Simulation summary

AM05 gives the (100) surface of Sc5CO5 (space group C2/m) (14.2 Å film) (remark: doubtful: it includes the strain energy of another functional's geometry) a surface energy σ of 2.49 J m⁻².